Computed values

formula  case  functional  remark  result
an isolated pair of neutral He and Au atoms  lowest electronic state found, classical scattering by the repulsive part of the potential, by centre-of-mass energy  scalar-relativistic PBE0  not checked against measurements  momentum-transfer cross section (at 100 eV) 1.73 Å²; momentum-transfer cross section (at 300 eV) 0.928 Å²; momentum-transfer cross section (at 1000 eV) 0.408 Å²; momentum-transfer cross section (at 3000 eV) 0.163 Å²
P + Ba system (two neutral atoms in free space)  lowest electronic state found, classical scattering by the repulsive part of the potential, by centre-of-mass energy  scalar-relativistic r2SCAN  not checked against measurements  momentum-transfer cross section (at 100 eV) 4.71 Å²; momentum-transfer cross section (at 300 eV) 2.74 Å²; momentum-transfer cross section (at 1000 eV) 1.33 Å²; momentum-transfer cross section (at 3000 eV) 0.634 Å²
In + W system (two neutral atoms in free space)  lowest electronic state found, classical scattering by the repulsive part of the potential, by centre-of-mass energy  scalar-relativistic Hartree-Fock  not checked against measurements  momentum-transfer cross section (at 100 eV) 5.65 Å²; momentum-transfer cross section (at 300 eV) 3.57 Å²; momentum-transfer cross section (at 1000 eV) 2.05 Å²; momentum-transfer cross section (at 3000 eV) 1.16 Å²
an isolated pair of neutral N and Si atoms  lowest electronic state found, classical scattering by the repulsive part of the potential, by centre-of-mass energy  scalar-relativistic LDA  not checked against measurements  momentum-transfer cross section (at 100 eV) 1.93 Å²; momentum-transfer cross section (at 300 eV) 0.968 Å²; momentum-transfer cross section (at 1000 eV) 0.408 Å²
Na + K system (two neutral atoms in free space)  lowest electronic state found, classical scattering by the repulsive part of the potential, by centre-of-mass energy  scalar-relativistic LDA  not checked against measurements  momentum-transfer cross section (at 100 eV) 2.88 Å²; momentum-transfer cross section (at 300 eV) 1.47 Å²; momentum-transfer cross section (at 1000 eV) 0.679 Å²; momentum-transfer cross section (at 3000 eV) 0.276 Å²
Be + Se system (two neutral atoms in free space)  lowest electronic state found, classical scattering by the repulsive part of the potential, by centre-of-mass energy  scalar-relativistic CCSD(T)  not checked against measurements  momentum-transfer cross section (at 100 eV) 2.04 Å²; momentum-transfer cross section (at 300 eV) 1.06 Å²; momentum-transfer cross section (at 1000 eV) 0.457 Å²; momentum-transfer cross section (at 3000 eV) 0.174 Å²
C + K system (two neutral atoms in free space)  lowest electronic state found, classical scattering by the repulsive part of the potential, by centre-of-mass energy  scalar-relativistic Hartree-Fock  not checked against measurements  momentum-transfer cross section (at 100 eV) 2.10 Å²; momentum-transfer cross section (at 300 eV) 1.14 Å²; momentum-transfer cross section (at 1000 eV) 0.454 Å²; momentum-transfer cross section (at 3000 eV) 0.175 Å²
O + S system (two neutral atoms in free space)  lowest electronic state found, classical scattering by the repulsive part of the potential, by centre-of-mass energy  scalar-relativistic LDA  not checked against measurements  momentum-transfer cross section (at 100 eV) 1.96 Å²; momentum-transfer cross section (at 300 eV) 1.16 Å²; momentum-transfer cross section (at 1000 eV) 0.480 Å²; momentum-transfer cross section (at 3000 eV) 0.191 Å²